* BaAg2SnS4 (I222): r²SCAN heat of formation -0.93 eV atom⁻¹
* Na2PtSe2 (Cmc21): HSE06+D3 heat of formation -0.97 eV atom⁻¹
* LiGaTeS (Pna21): r2SCAN+rVV10 heat of formation -0.92 eV atom⁻¹
* Cu2O2Sr (I4_1/amd): r2SCAN+rVV10 heat of formation -1.55 eV atom⁻¹
* Y3Si2 (P4/mbm): optB86b-vdW heat of formation -0.77 eV atom⁻¹
* Ca3Pr3Si4 (Amm2): r²SCAN heat of formation -0.67 eV atom⁻¹
* AgGaMgSe3 (C222): r2SCAN+rVV10 heat of formation -0.80 eV atom⁻¹
* Lu2O7Pb2 (Fd-3m): r²SCAN heat of formation -2.25 eV atom⁻¹
* S2Tl3 (Pm): r2SCAN+rVV10 heat of formation -0.37 eV atom⁻¹
* InSSi (R-3m): r2SCAN+rVV10 heat of formation -0.44 eV atom⁻¹
* Y2CuSn6 (Cmmm): r²SCAN heat of formation -0.42 eV atom⁻¹
* BLaNNi (P4/nmm): r²SCAN heat of formation -1.04 eV atom⁻¹
* AlNO2Zn2 (Cmc2_1): HSEsol heat of formation -1.65 eV atom⁻¹
* Co5Al3 (Cmmm): r²SCAN heat of formation -0.38 eV atom⁻¹
* Ge2TeSe2 (Cc): r2SCAN+rVV10 heat of formation -0.07 eV atom⁻¹
* Ca3(BO3)P (P63/mmc): r²SCAN heat of formation -2.60 eV atom⁻¹